First-principles data

We ran PBE+D3(BJ) on an ultrathin sheet of ScSbSeTe2 (R3m, No. 160) (3 layers) (remark: doubtful) and found that its vacuum work function is 3.24 eV.
We ran DFT (PBEsol) on TiZnRh2 (P4/mmm, No. 123) and found that its volumetric mass density is 9.743 g/cc, its average nearest-neighbor distance is 2.611 Å, its average distance from Rh to its 12 nearest neighbors is 2.707 Å and its average distance from Zn to its 12 nearest neighbors is 2.707 Å.
When In_Ge in germanium (Ge) (P-3m1, No. 164) (1 in 36) is calculated with DFT (PBE) (remark: doubtful: it includes the strain energy of another functional's geometry), the substitutional energy is 0.71 eV.
We ran PBE+D3(BJ) on F_O (next to 3 W) in WVO4 (P-6m2, No. 187) (1 in 16) (remark: doubtful) and found that its near-Fermi-level density of states (DOS, window half-width ≈ 0.4 eV) is 0.429 states/eV per atom and its DOS spin polarization near EF is -14.80 %.